r²SCAN gives monoclinic C1 K1 N5 O2 in P2$_1$/c, #14 (remark: with a line 97% as strong at 130 cm⁻¹) a dominant Raman peak position (120–400 cm⁻¹ window) of 142 cm-1.